DFT results

compound & symmetry & system & method & remark & result \\
\hline
MgScZnIn & F-43m & (1 1 0) facet, 7.2 Å film & HSE06 & doubtful: it includes the strain energy of another functional's geometry & surface energy 0.93 J/m2 \\
Ga2SiO5 & Cmcm & Ni substituting for Ga, 25% Ni & TASK & - & net spin moment of the cell 0.998 μB; largest spin moment on one atom 0.880 μB \\
Ta$_4$Au & - & (001) slab, about 11 Å thick ({110} on the underlying cubic axes) & PBEsol & - & work function 4.84 eV \\
LaPd2Ga & R-3m & - & rev-vdW-DF2 & doubtful: it includes the strain energy of another functional's geometry & formation energy -0.82 eV/atom \\
SnS & Amm2 & Al substituting for Sn (4-fold site), 16.7% Al & TM & doubtful: the cells may differ in a second way, such as a distortion that only some of them made, so their differences needn't come from the stated change & density of states within about 0.4 eV of the Fermi level 0.216 states/eV per atom \\
ZrRhAl$_5$ & P4/mmm & - & PBEsol+DMFT & - & largest lasting moment of a d shell in the paramagnet 0.031 μB; largest instantaneous moment of a d shell 1.073 μB \\
HoAu2Si2 & I4/mmm & (100) surface, 4.2 Å film & MACE-MPA-0 (machine-learned potential) & - & surface energy 0.92 J/m2 \\
TiRh$_2$ & Cmmm & (1 0 0) facet, 7.6 Å film & r2SCAN+SOC & - & density of states within about 0.2 eV of the Fermi level 0.721 states/eV per atom \\